Simulation summary

Sr₂ScTaO₆ in P4/mmm, +0.5% uniaxial strain along [001] by r²SCAN => energy relative to the unstrained cell 0.215 meV/atom, uniaxial stress, positive in tension 1.378 GPa
MgTiO₃ in Cmcm, on the lattice of MgSiO3 by r²SCAN => mean electron mass 0.97 m_e
ZnSnBi₂ in Pmmn, +2% uniaxial strain along [001] by HSE => density of states within about 0.2 eV of the Fermi level 0.390 states/eV per atom
ordered Hf₀.₅Ti₀.₅O₂ in P4̄2₁m, +1.6% biaxial strain in the (001) plane by GGA-PBEsol => volume 12 Å³/atom